| Formula | Theory | Remark | Exchange rate per path with a surface atom at 25 °C [s⁻¹] | Exchange rate per path with a surface atom at 100 °C [s⁻¹] | Exchange rate per path with a surface atom at 250 °C [s⁻¹] | Exchange rate per path with a surface atom at 400 °C [s⁻¹] |
|---|---|---|---|---|---|---|
| one W atom adsorbed on two Cu monolayers grown pseudomorphically on Ru(0001) | transition-state theory on r2SCAN+rVV10 | not checked against measurements; the adatom is metastable, as it's lower once it enters or rearranges the surface; it's partly embedded in the top layer; functionals disagree on its spin; the added element's arrangement is assumed; the prefactor is assumed, and may be tenfold off | 5.6e+09 | 2.9e+10 | 2e+11 | 6.3e+11 |
| single Ru adatom on Ta(110) with Mn in a quarter of its top layer | transition-state theory on r2SCAN+rVV10 with PBEsol's prefactor | not checked against measurements; a lower route may have been missed; the program warned about an electronic state; the clean slab's structure differs between functionals; the added element's arrangement is assumed; the prefactor is assumed, and may be tenfold off | 7.7e-05 | 0.17 | 1100 | 140000 |
| a single Si adatom on Mo(211) | transition-state theory on RPBE with r2SCAN+rVV10's prefactor | the same calculation in r2SCAN+rVV10 missed its lab check on barriers; the prefactor is assumed, and may be tenfold off | 2.1e-14 | 4.2e-09 | 0.0045 | 10 |
| isolated gold adatom on the (110) surface of copper subjected to 1.5% tensile biaxial strain | transition-state theory on RPBE with r2SCAN+rVV10's prefactor | not checked against measurements; the prefactor is assumed, and may be tenfold off | 1.2e+06 | 2e+07 | 4.9e+08 | 2.9e+09 |